Calculated properties

formula & space group & theory & volume per atom [Å³/atom] \\
\hline
Na3Al3Ga2N6 & #174 & DFT-LDA & 11.9 \\